ωB97M-V//ωB97X-D3(BJ) gives gaseous TaCl(OEt) (name: chloro(ethoxo)tantalum) (remark: not checked against measurements; a ground state's spin is unsure; spin-contaminated) a vertical ionization energy of 7.49 eV, an adiabatic ionization energy of 7.20 eV, a vertical electron affinity of 0.73 eV and an adiabatic electron affinity of 0.83 eV. DFT-r2SCAN gives an O atom (bonded to 1 In and 3 Zn; 3.23 Å from the defect) at interstitial H (charge -1; as H on metal; nearest metals Zn at 1.7 Å, Zn at 1.7 Å, Ga at 3.3 Å, Zn at 3.5 Å and In at 3.7 Å) in a-InGaZnO4 (low density, 5.53 g/cc) (remark: such values missed their lab check; a learned potential made the glass; usually not the lowest form at this charge) a quadrupole coupling C_Q of ¹⁷O of 2.37 MHz and a field-gradient asymmetry η of 0.15. PBEsol ΔSCF on r2SCAN+rVV10 geometries gives a surface Ru atom (bonded to 9 Ru, and to C of the adsorbate; 1.1 Å below the adsorbate-free surface's top heavy atom) beside the adsorbed product of the step Ru(dmbd)(CO)3 → Ru(dmbd)(CO)2* + CO* (dmbd = 2,3-dimethylbutadiene) on (2×2)-O/Ru(0001) (0.25 ML, hcp hollow) (θ = 0.99 nm⁻²) (remark: its lab check passed, but had no case like this; the product may have lower forms) a core-level Ru 3d5/2 binding energy (from the Fermi level, calibrated to one measured line) of 279.80 eV and a core-level Ru 3d5/2 binding-energy shift (relative to the substrate's own line) of -0.19 eV. PBEsol on HSE06 geometries gives interstitial Hf in monoclinic HfO2 (space group P21/c) (charge -1, spin 1/2, about C1 symmetry, nucleus: Hf with 7 O at 2.03 to 2.27 Å, 5.09 Å from the atom with the most spin) a net spin on the atom (in its Voronoi cell) of 0.014 electrons. ωB97M-V//ωB97X-D3(BJ) predicts that the gas-phase dissociation RhCp(OH2) → RhCp + H2O (remark: not checked against measurements) has a bond dissociation energy at 0 K of 0.53 eV. optB88-vdW//rev-vdW-DF2 gives Ti(CH3C(CH2)CH3)Cl3 adsorbed on Al-terminated γ-TiAl(110) (remark: the same calculation in rev-vdW-DF2 missed its lab check; some starts fell apart, so it may be short-lived) a formation energy (against Ti(s), CH4(g), HCl(g) and H2(g)) of -3.00 eV. r2SCAN+rVV10 predicts that the etch step (*GeH)(*Si)2SiF + HF(g) + H2O(g) → (*Si)2SiF2 + *GeH2 + H2O(g) (HF breaking the Si-Ge dimer bond, with H2O as the proton's relay) on dimerized Si0.5Ge0.5(100)-(2×1) with all dimer atoms singly capped by hydrogen (Si site, nearest neighbors before the step: F 1.62 Å, Si 2.35 Å, Si 2.36 Å, Ge 2.46 Å, bond broken: 2.46 Å, cell area: 1.22 nm²) (remark: one random arrangement of the alloy) has a zero-point correction to the activation barrier (from the adsorbed state) of -0.04 eV, a zero-point correction to the transition-state energy (relative to the separated reactants) of 0.12 eV, a zero-point correction to the co-adsorption energy of both molecules before reaction of 0.16 eV and a zero-point correction to the reaction energy (from the separated reactants to the separated products) of 0.03 eV. transition-state theory on optB88-vdW//r2SCAN+rVV10 gives (cyclopentadienyl)tris(dimethylamido)hafnium adsorbed on a full inhibitor layer of (dimethylamino)trimethylsilane (bound by SiMe3(NMe2) + H* → SiC3H9* + C2H7N; 2.8 per nm²) on non-crystalline SiO2 with 4.1 surface OH groups per square nanometer (1.45 nm² supercell) (remark: not checked against measurements; one patch of a glass that a learned potential made; the slab has a lower form; with estimated vibrations) a log10 of the rate constant of molecular desorption in s⁻¹ (150 °C) of 9.4, a log10 of the rate constant of molecular desorption in s⁻¹ (250 °C) of 11.3 and a log10 of the rate constant of molecular desorption in s⁻¹ (350 °C) of 12.5.